Task: estimate the HSE06 hybrid DFT result for the Y_Hf defect in ferroelectric orthorhombic HfO₂ (net spin 1 μB at charge 0 and 0 μB at charge -1) (remark: the same atoms are lower as another defect).
Answer: mass-weighted atomic displacement between the relaxed 0 and -1 charge states 3.28 amu^½ Å and ΔR_max between charge states 0 and -1 0.20 Å

Task: estimate the HSE06 hybrid DFT result for vanadium (V, which isn't a vacancy) on Si's site in β-Si3N4 (space group P63/m) (net spin 0 μB at charge +1 and 1 μB at charge 0).
Answer: mass-weighted atomic displacement between the relaxed +1 and 0 charge states 0.77 amu^½ Å and ΔR_max between charge states +1 and 0 0.07 Å

Q: What does DD-r²SCAN give for the V_Si defect in α-quartz SiO₂ (space group P3₂21, no. 154) (net spin 1 μB at charge -3 and 0 μB at charge -4, in a metastable form at charge -4) (remark: an unsure charge correction)?
A: The mass-weighted atomic displacement between the relaxed -3 and -4 charge states is 10.79 amu^½ Å and the ΔR_max between charge states -3 and -4 is 0.85 Å.

Task: estimate the DD-r²SCAN result for an interstitial vanadium atom in zinc blende Si₀.₅Ge₀.₅ (an ordered alloy, net spin 4 μB at charge +1 and 3 μB at charge 0, in a metastable form at charge 0) (remark: a lower electronic state was found).
Answer: mass-weighted atomic displacement between the relaxed +1 and 0 charge states 1.10 amu^½ Å and ΔR_max between charge states +1 and 0 0.06 Å

Q: What does HISS give for a vacancy of Si in 3C-SiC (space group F-43m) (net spin 0 μB at charge 0 and 1 μB at charge -1, in a metastable form at charge -1) (remark: the spin is unsure; may be a broken-symmetry spin state)?
A: The mass-weighted atomic displacement between the relaxed 0 and -1 charge states is 0.90 amu^½ Å and the ΔR_max between charge states 0 and -1 is 0.13 Å.

Task: estimate the HISS result for the Ca_Ga defect in hexagonal GaN (net spin 1 μB at charge 0 and 0 μB at charge -1).
Answer: mass-weighted atomic displacement between the relaxed 0 and -1 charge states 2.01 amu^½ Å and ΔR_max between charge states 0 and -1 0.13 Å

Q: What does DD-r²SCAN give for the V_O defect in wurtzite ZnO (space group P6₃mc, no. 186) (net spin 1 μB at charge +1 and 0 μB at charge 0) (remark: one charge is never the lowest (negative U))?
A: The mass-weighted atomic displacement between the relaxed +1 and 0 charge states is 5.71 amu^½ Å and the ΔR_max between charge states +1 and 0 is 0.39 Å.

Q: What does HSE06 hybrid DFT give for the Rh_Al defect in alpha-Al₂O₃ (space group R3̄c, no. 167) (net spin 1 μB at charge +1 and 0 μB at charge 0)?
A: The mass-weighted atomic displacement between the relaxed +1 and 0 charge states is 0.82 amu^½ Å and the ΔR_max between charge states +1 and 0 is 0.06 Å.

Task: estimate the DD-r²SCAN result for the As_O defect in monoclinic Ga₂O₃ (on the O site with 3 Ga neighbours at a mean 1.91 Å, net spin 1 μB at charge +2 and 0 μB at charge +1, in a metastable form at charge +1) (remark: one charge is never the lowest (negative U)).
Answer: mass-weighted atomic displacement between the relaxed +2 and +1 charge states 3.12 amu^½ Å and ΔR_max between charge states +2 and +1 0.17 Å

Task: estimate the HSE06 hybrid DFT result for the Rh_Si defect in Si-I (net spin 1 μB at charge 0 and 0 μB at charge -1).
Answer: mass-weighted atomic displacement between the relaxed 0 and -1 charge states 2.36 amu^½ Å and ΔR_max between charge states 0 and -1 0.15 Å

Task: estimate the DD-r²SCAN result for the (V_Ga + V_O) complex in InGaZnO₄ (space group P2/m, no. 10) (with its cations ordered, on the O site with 2 Ga + 2 Zn neighbours at a mean 2.03 Å, net spin 1 μB at charge +2 and 2 μB at charge +1, in a metastable form at charge +1) (remark: one charge is never the lowest (negative U)).
Answer: mass-weighted atomic displacement between the relaxed +2 and +1 charge states 4.98 amu^½ Å and ΔR_max between charge states +2 and +1 0.39 Å

Q: What does DD-r²SCAN give for the Hᵢ defect in C (space group Fd3̄m, no. 227) (net spin 0 μB at charge +1 and 1 μB at charge 0)?
A: The mass-weighted atomic displacement between the relaxed +1 and 0 charge states is 0.90 amu^½ Å and the ΔR_max between charge states +1 and 0 is 0.49 Å.

Q: What does HSE06 hybrid DFT give for the V_P defect in zinc blende InP (space group F4̄3m, no. 216) (net spin 1 μB at charge +2 and 0 μB at charge +1) (remark: one charge is never the lowest (negative U))?
A: The mass-weighted atomic displacement between the relaxed +2 and +1 charge states is 10.92 amu^½ Å and the ΔR_max between charge states +2 and +1 is 0.67 Å.

Q: What does r2SCAN meta-GGA give for the Bi_In defect in cubic In₂O₃ (on the In site with 6 O neighbours at a mean 2.19 Å, net spin 1 μB at charge +1 and 0 μB at charge 0)?
A: The mass-weighted atomic displacement between the relaxed +1 and 0 charge states is 1.31 amu^½ Å and the ΔR_max between charge states +1 and 0 is 0.09 Å.